Calculations on PbHg6As2S2F6 (P3m1) with r²SCAN yield a shear elastic modulus of 3 GPa and a tensile modulus of 9 GPa.